DFT results

[PBEsol+D4+SOC] orthorhombic Br4 Fr1 Rb3 (Cmmm, #65): minimum optical phonon frequency ω_min at the Γ point (imaginary modes negative) = 25.63 cm^-1